First-principles data

Crystal, Space group, System, Method, Remark, Result, experiment
TaZrCN(110) surface, P4/mmm, d_slab = 9.0 Å, PBE, -, vacuum work function 2.83 eV, -
chalcopyrite ZGP(110) surface, I-42d, d_slab = 3.9 Å, HSE06@PBE, -, computed energy band gap 2.04 eV, bulk ZnGeP2 (I-42d): band gap = 2.2 eV
rock-salt lead(II) sulfide(001) surface, Fm-3m, d_slab = 8.8 Å, HSE06, -, ionization energy 4.61 eV, PbS (Fm-3m): ionisation energy = 5 eV (photoemission threshold)
WMoTe4, P-6m2, "vanadium replacing W, site fraction 1/4", rev-vdW-DF2, "doubtful: the moment doesn't fit the electron count, so bands are partly filled on this k-mesh", net magnetic moment of the simulation cell (spin only) 0.607 μ_B; largest on-site spin moment 0.317 μ_B, -
L12 FeNi3, Pm-3m, -, PBE, -, theoretical density 8.671 g/cm³; average nearest-neighbor distance ⟨dNN⟩ 2.504 Å; lattice constant a 3.541 Å; mean bond length at the Ni site for 12-fold coordination 2.504 Å; mean bond length at the Fe site for 12-fold coordination 2.504 Å, a = 3.54 Å (L1_2)
Co2Pd, P-3m1, "Ga replacing Co (GaCo), biaxial ε∥ = -1% in (0001) ({111} in cubic indices), 25% Ga", MS2, -, density of states within about 0.4 eV of the Fermi energy 0.740 states/eV per atom; spin polarization near the Fermi level -38.77 %; net magnetic moment of the simulation cell (spin only) 5.433 μ_B; largest on-site spin moment 1.893 μ_B, -
MgSiO3, C2/m, -, rigid-ion Morse (force field), -, lowest zone-centre optic mode frequency (negative when imaginary) 150.2 cm⁻¹, -
Nb6AlIn, Pm-3, "neutral Al vacancy (VAl), periodic cell with 32 atoms", rSCAN, -, density of states within about 0.4 eV of the Fermi energy 1.163 states/eV per atom, -
delta-tungsten mononitride(11-20) surface, -, d_slab = 8.6 Å, PBEsol, -, density of states within about 0.2 eV of the Fermi energy 0.547 states/eV per atom, -
Ir2SbAsS2, P21, "Te replacing Sb (TeSb), site fraction 1/4", PBEsol, doubtful, ⟨d⟩ from the doped site to its 4 NNs 2.541 Å, -
In4SbPAs2, Pm, -, HSEsol, doubtful: it includes the strain energy of another functional's geometry, formation energy referenced to the R3m phases of In2PAs and In2SbAs 16.36 meV atom⁻¹, -
cubic cadmium selenide(110) surface, F-43m, d_slab = 10.9 Å, PBE+D4, -, ionization energy 5.70 eV, "CdSe (wurtzite, P63mc): ionisation energy = 6.62 eV ((110) face, photothreshold)"
BiSb3Se4Te2, -, 2D sheet, LDA, doubtful, ionization energy 5.73 eV, -
AlB2-type hafnium diboride, -, -, LDA, -, density of states within about 0.2 eV of the Fermi energy 0.101 states/eV per atom, -
Ni2SiO4, Fd-3m, "Sb substituting for Si, 1 in 4", PBEsol, "doubtful: the moment doesn't fit the electron count, so bands are partly filled on this k-mesh", net magnetic moment of the simulation cell (spin only) 15.12 μ_B; largest on-site spin moment 1.499 μ_B, -
Nb5Te4, I4/m, "neutral Te vacancy (VTe), Te-rich case, periodic cell with 27 atoms", PET-OMat-S (machine-learned potential), -, defect formation energy 3.06 eV, -
RbKH2In2B2P4O18, P1, -, PBE, doubtful, hole effective mass mh* harmonically averaged over directions 5.091 m0, -
TiNb2Mo2N5, P3m1, -, PBE, -, density of states within about 0.4 eV of the Fermi energy 0.394 states/eV per atom, -
TiMoC, P3m1, "neutral C vacancy, 27-atom cell", PBE, -, density of states within about 0.4 eV of the Fermi energy 0.667 states/eV per atom, -
Ti4SSe7, Pm, "As substituting for Se (site 7 of 7), 1 in 28", PBE+D3(BJ), -, substitutional energy 1.21 eV, -
InGa2Sb3, I-4m2, "neutral Sb vacancy (next to 4 Ga), 30-atom cell, from the pure elements", PBEsol, -, defect formation energy 2.99 eV, -
PbCdSSe, R3m, -, r²SCAN+rVV10, -, computed energy band gap 1.37 eV, -
beta-SbO2, C2/c, "(001) surface, 9.1 Å film", r²SCAN, -, vacuum work function 6.60 eV, -
NiAsSe, P213, "Ge replacing As (GeAs), site fraction 1/8", PBE, -, lattice constant a 5.876 Å; ⟨d⟩ from the doped site to its 4 NNs 2.464 Å; relative change in volume per atom -0.186 %, -
wurtzite CuCl, P63mc, -, MACE-MPA-0+D3(BJ) (machine-learned potential), -, formation energy -0.46 eV atom⁻¹, CuCl (F-43m): formation enthalpy = -137.2 kJ/mol
Ba2LaNbO6, C2/m, "(010) surface, 6.1 Å film", PBEsol, -, γ_surf 0.91 J m-2, -
Rb2ZnNiCl6, P-3, -, r²SCAN, -, lattice constant a 7.012 Å; lattice parameter c 5.946 Å, -
Au3Ag, C2/m, "(010) surface, 7.2 Å film", PBEsol, -, computed energy band gap 0.00 eV, -
TaNb3(110) surface, Fm-3m, d_slab = 4.7 Å, PBE, -, vacuum work function 4.46 eV, -
GeSi4, Cm, "Mg replacing Si (MgSi) (site 6 of 8), site fraction 1/24", r²SCAN, -, computed widest DOS gap near the Fermi level EF 0.517 eV; computed energy separation between the highest filled and lowest empty states 0.000 eV, "Si0.8Ge0.2 (alloy, amorphous): optical gap = 1.62 eV (film, hydrogenated (a-Si1-xGex:H), glow discharge)"
Sn2Pb2SeS3, P4/mmm, -, BLYP, -, GH 27.12 GPa; Young's modulus (Voigt–Reuss–Hill average) 67.75 GPa; ω_max(Γ) of the simulation cell 113.3 cm⁻¹; Hill-averaged Poisson ratio 0.249; polycrystalline longitudinal sound velocity 3.693 km s⁻¹; vt (polycrystal) 2.135 km s⁻¹, -
alpha-Sr2VO4(001) surface, -, d_slab = 19.2 Å, PBEsol, -, magnetization M 0.11 Bohr magnetons per atom, -